Simulation summary

Hf2 Mg1 N3 (P-3m1, trigonal) was studied in DFT-r2SCAN, where its formation energy equals -1.7 eV/atom.

SnGeTe2 (R-3m) was studied in DFT-r2SCAN, where its formation energy equals -0.1 eV/atom.

Within DFT-HSE06, Al4Si3O12 (I-42d) is found to have a formation energy of -3.0 eV/atom.

Within r2SCAN+rVV10, ullmannite-type PdSbTe is found to have a formation energy of -0.4 eV/atom.

Mo2C8O2NCl4 (Amm2) was studied in r2SCAN+rVV10, where its formation energy equals -0.7 eV/atom.

Within r2SCAN+rVV10, S3 Sn2 Th2 Y1 (I4/mmm, tetragonal) is found to have a formation energy of -1.7 eV/atom.

Within r2SCAN+U, TmCuO2 (R-3m) is found to have a formation energy of -2.8 eV/atom.

Within r2SCAN+rVV10, Ba1 Ge1 Rb2 Te4 (P213, cubic) is found to have a formation energy of -1.1 eV/atom.

Within DFT-r2SCAN, Ti7Ta (P-6m2) is found to have a formation energy of 0.1 eV/atom.

Within DFT-r2SCAN, Ge3 Si4 Sr1 (P-3m1, trigonal) is found to have a formation energy of -0.2 eV/atom.

Within DFT-r2SCAN, Nb2 Re1 Ru1 (Fm-3m, cubic) is found to have a formation energy of -0.3 eV/atom.

Within r2SCAN+rVV10, nitrosonium hexafluoroarsenate (P1, triclinic) is found to have a formation energy of -1.8 eV/atom.

Ca5 O16 Rb22 (Pm, monoclinic) was studied in DFT-r2SCAN, where its formation energy equals -1.5 eV/atom.

Within r2SCAN+rVV10, ordered BaAlGe0.75Si0.25 (Pmm2, orthorhombic) is found to have a formation energy of -0.5 eV/atom.

Within DFT-r2SCAN, Ga5 Ru6 Ti1 (Cmmm, orthorhombic) is found to have a formation energy of -0.5 eV/atom.

Within r2SCAN+U, MnPdO4 (P21212) is found to have a formation energy of -1.2 eV/atom.